Computed values

cubic perovskite PbTiO3 / revPBE (remark: doubtful) / CBM effective mass 0.72 m_0
cubic perovskite BaTiO3, (001) in-plane biaxial strain of +1.5% / PBE / CBM effective mass 0.62 m_0 [expt.: unstrained BaTiO3 (P4mm): electron mass 6.5 m_e]
Pb2ZrTiO6 (Pmm2), -2.25% (100) biaxial strain, out-of-plane dimension fixed / PBE (remark: doubtful) / CBM effective mass 0.93 m_0
YInGa2Al2Sb6 (Cm) / PBEsol (remark: doubtful: the gap is so narrow that the bands may be inverted) / CBM effective mass 0.05 m_0